SnF2O3S2 (P3121) by LAK → theoretical minimum direct band gap 0.848 eV
CaIrO3-type gallia by HSE → theoretical minimum direct band gap 3.309 eV; vs measured: Ga2O3 (β, C2/m): smallest direct gap = 4.9 eV (ARPES)
C14H24Sn2 (#12) by HSE06+D3 → theoretical minimum direct band gap 5.778 eV, hole conductivity effective mass (directional harmonic mean) 2.603 m_e
C6H8P2O4S (P21/m) by HSE06+D3 → theoretical minimum direct band gap 2.246 eV
Tl2Te (dithallium telluride) (#164), +4.5% biaxial strain in the (0001) plane by r²SCAN → theoretical minimum direct band gap 1.200 eV
As2CaCu2Sr (#164), -1.5% uniaxial strain along [0001] by rMS-RPBEl (remark: doubtful: the gap is so narrow that the bands may be crossed or inverted) → theoretical minimum direct band gap 0.487 eV
zinc-blende cadmium selenide (#216) by GW (G0W0@PBEsol) → theoretical minimum direct band gap 1.255 eV; vs measured: band gap = 1.7 eV (sphalerite, 300 K, direct)
BInNa2S4 (#82) by DD-RSH-CAM → theoretical minimum direct band gap 4.248 eV
N3OTaY2 (#71), on the lattice of La2TaN3O by HISS → theoretical minimum direct band gap 2.014 eV
Mg6SSe4Te (#12) by HSE12s → theoretical minimum direct band gap 2.380 eV
monoclinic benzene (C6H6), at 2 GPa by rVV10 → theoretical minimum direct band gap 3.999 eV
CsY2TlTe4 (P-6m2) by DSH → theoretical minimum direct band gap 2.789 eV